DFT results

At the r²SCAN level, Zr2PdPtSn2 in Pm shows an electron mass in a direction 18° away from the perpendicular to the b–c plane of 0.57 m0, an electron effective mass along b of 0.87 m0 and an electron m* at 18° relative to the c axis of 0.92 m0.
According to r²SCAN, K₄Ac₃PuO₈ in R-3m has an electron effective mass of 4.40 m0.
According to r²SCAN, Zr₃Ir₄ in R-3 has a real dielectric function ε_1(633 nm) of 1.2 and a dielectric loss factor ε″ at 633 nm wavelength of 23.
At the r²SCAN level, Hf₃Au₂Ga₄ in C2/m shows a mean Hf Bader volume of 15.0 Å3, a mean Au Bader volume of 23.1 Å3 and a mean Ga Bader volume of 16.7 Å3.
At the r2SCAN+rVV10 level, KAuI₃ in P2₁/c shows a bulk modulus K of 14 GPa.
According to r²SCAN, Zr3AgGa3 in C2/m has a 46 component of the elastic stiffness tensor in Voigt notation of 2.8 GPa.
At the r²SCAN level, Y₃RhPd₂In₃ in P-62m shows a shortest Rh–In bond length of 2.75 Å, a shortest Pd–In bond length of 2.88 Å and a shortest Y–Pd bond length of 3.02 Å.
At the r2SCAN+rVV10 shifted to the HSE06 gap level, Pa₃IBr₇ in P3m1 shows a calculated blueshift of the absorption onset from the bandgap of 0.31 eV, a direct absorption onset at α = 10 μm⁻¹ of 1.09 eV, an α_direct at λ = 589 nm of 27 per μm and an ideal solar conversion efficiency of a 0.5 micron thick PV cell without phonon-assisted absorption of 17.7 %.
According to r²SCAN, Ni12AlSn3 in P4/mmm has a calculated electronic band gap E_g with SOC included of 0.00 eV.
At the r2SCAN+U level, CaV(PO₄)₂ in C2/m shows a band-gap shift per unit pressure of -0.9 meV/GPa, a calculated ∂E_g/∂(ln V) of 0.07 eV, a calculated volume deformation potential of the minimum direct band gap of -0.26 eV, a logarithmic derivative of the magnetic moment with respect to volume of 0.26 and a bulk modulus of 73.4 GPa.
According to r2SCAN+rVV10, KAgCl4 in C2/c has an average QTAIM charge of K of 0.88 e, an average QTAIM charge of Ag of 0.92 e and an average QTAIM charge of Cl of -0.45 e.
According to r2SCAN+U, CoMnPtO₆ in P-31c has a maximum ρλ over the transport axes of 56.4 ×10⁻¹⁶ Ω m² and a current spin polarization of 100 %.
At the r²SCAN level, NbNi₆Te₂ in I4mm shows a mean Nb Bader volume of 12.4 Å3, a mean Ni Bader volume of 12.0 Å3 and a mean Te Bader volume of 24.5 Å3.
At the r²SCAN level, Mn₂WAl in P4/mmm shows a real dielectric function ε_1(633 nm) of -5.5 and a dielectric loss factor ε″ at 633 nm wavelength of 26.
According to r²SCAN, the 119Sn Mössbauer spectrum of Ni6SnGe in P4/mmm has a Sn Mössbauer isomer shift with respect to CaSnO₃ or SnO₂ of 1.43 mm/s, a ΔE_Q(Sn) of -0.16 mm/s, a main component V_zz of the EFG tensor at Sn of 1.91 ×10²¹ V/m² and an asymmetry parameter η of the Sn EFG tensor of 0.00.
At the r²SCAN level, Ca₂IrPt₃Al₄ in P-4m2 shows an imaginary dielectric function ε_2 (interband only) at 0.5 eV of 71, an imaginary dielectric function ε_2 (interband only) at 0.75 eV of 61, an imaginary dielectric function ε_2 (interband only) at 1 eV of 40, an imaginary dielectric function ε_2 (interband only) at 1.25 eV of 32, an imaginary dielectric function ε_2 (interband only) at 1.5 eV of 28 and an imaginary dielectric function ε_2 (interband only) at 2 eV of 16.